First-principles data

r²SCAN gives YRh$_{2}$GeAs in I4mm a lowest zone-center optical phonon frequency (negative if imaginary) of 112.6 cm^-1.